Task: estimate the r2SCAN+rVV10 result for 4H-tin diselenide.
Answer: avg. on-site spring constant k of Sn 145 N/m and avg. on-site spring constant k of Se 104 N/m

Task: estimate the r2SCAN with spin–orbit coupling result for holes in Ba4SbPO (I4mm) (remark: The undoped crystal's own electrons and holes change the coefficient by 10 μV/K or more up to 10¹⁸ per cm³ at 900 K, and the second set's often at heavier doping and lower temperature too. Those values hang on the gap, and on giving electrons and holes the same relaxation time. r2SCAN usually makes a gap too narrow. HSE06 gives these bands a gap of 1.07 eV).
Answer: maximum power factor per unit relaxation time (PF/τ) at 300 K 3.4 ×10¹⁰ W/(m K² s), maximum power factor per unit relaxation time (PF/τ) at 600 K 11 ×10¹⁰ W/(m K² s) and maximum power factor per unit relaxation time (PF/τ) at 900 K 20 ×10¹⁰ W/(m K² s)

Task: estimate the r2SCAN+rVV10 and r2SCAN result for HgZnTe2 (P-4m2).
Answer: ⟨ε∞⟩ 10.44

Task: estimate the r2SCAN+U result for Zn2Mo3O8 (P63mc).
Answer: position of the strongest infrared absorption band 439 1/cm, integrated intensity of the strongest infrared absorption band 2343 km/mol, infrared intensity sum 9397 km/mol and frequency of the highest polar LO mode 846 1/cm

Q: What does r2SCAN+rVV10 give for In2HfF6 (C2/m) (remark: has imaginary modes; without LO-TO splitting)?
A: The highest-frequency Γ mode without LO–TO splitting is 594 1/cm.

Q: What does PBEsol with spin–orbit coupling give for SnTa3S6 (P63/mcm)?
A: The Tc using a Morel–Anderson pseudopotential μ* of 0.10 is 0.00 K and the Tc using a Morel–Anderson pseudopotential μ* of 0.16 is 0.00 K.

Q: What does r2SCAN give for UFe4Al8 (I4/mmm)?
A: The mean CLTE (100 K) is 5.3 ppm/K, the mean CLTE (200 K) is 9.6 ppm/K, the mean CLTE (300 K) is 11.0 ppm/K, the mean CLTE (400 K) is 11.6 ppm/K, the mean CLTE (500 K) is 11.9 ppm/K and the mean CLTE (700 K) is 12.1 ppm/K.

Q: What does r2SCAN give for WRu3 (P-6m2)?
A: The ħω_p,a is 7.2 eV and the Drude plasma energy ħω_p in the c direction is 6.5 eV.